{"compound": "Th3P4-type Zr3N4", "system": "(001)-plane biaxial strain: +1%", "method": "r2SCAN meta-GGA", "lowest optical-branch frequency at the BZ center (negative for an imaginary mode) [1/cm]": 120.5}